HSE06 (partly with r2SCAN force constants) + T-matrix and Boltzmann transport run on rhombohedral GaInO4Zn (R3m, no. 160), vanadium on the gallium site, single-mode RTA at T = 300 K, ordered approximant, net defect charge +2 e, 1×10²⁶ defects/m³, e-ph scattering omitted (remark: the same calculation in r2SCAN missed its lab check on dopants that give free carriers; the defect's scattering is probably a little low; the real, disordered material conducts heat much less well) finished: phonon mean free path (below which 50% of the heat is carried) = 170 nm